Calculated properties

We ran r2SCAN with HSE06 band edges on P on S's site in antifluorite Na2S [Fm-3m] and found that its transition level above valence band (+2/+1) is 0.24 eV, its transition level below conduction band (+2/+1) is 3.29 eV, its transition level above valence band (+1/0) is 0.81 eV, its transition level below conduction band (+1/0) is 2.72 eV, its transition level above valence band (0/-1) is 2.21 eV and its transition level below conduction band (0/-1) is 1.31 eV.
We ran HSE on selenium on the mercury site (SeHg) in Mg2HgSe3 [No. 9] (remark: further charges may be stable) and found that its transition level above valence band (+2/+1) is 0.39 eV, its transition level below conduction band (+2/+1) is 1.81 eV, its transition level above valence band (+1/0) is 0.62 eV, its transition level below conduction band (+1/0) is 1.57 eV, its transition level above valence band (0/-2) is 1.87 eV and its transition level below conduction band (0/-2) is 0.33 eV.